First-principles data

Compound	System	Method	Remark	Result
diamond cubic silicon	Zn_{Si}-Cu_{i}, charge +1, spin 1, about C3v symmetry, nucleus: Si with 4 Si at 2.35 to 2.38 Å and 1 Cu at 2.55 Å, 2.35 Å from the atom with the most spin, mean of 3 alike	HSE06	the ground state is unsure; probably depends on the cell's size	N↑ − N↓ in the atom's Voronoi cell 0.010 electrons; Ns↑ − Ns↓ in the atom's PAW sphere -0.001 electrons; Np↑ − Np↓ in the atom's PAW sphere 0.001 electrons; atomic d spin population ρd (PAW sphere) 0.004 electrons
monoclinic hafnium oxide	La_{Hf}, charge +1, spin 1, about C1 symmetry, nucleus: Hf with 7 O at 2.02 to 2.29 Å, 3.92 Å from the atom with the most spin	r²SCAN on HSE06 geometries	a lower, rearranged state exists	N↑ − N↓ in the atom's Voronoi cell 0.004 electrons